DFT results

orthorhombic Sc₄BS₃ (Cmmm, no. 65) | r2SCAN meta-GGA | interband ε2 (3 eV) 5.4 | interband ε2 (5 eV) 5.8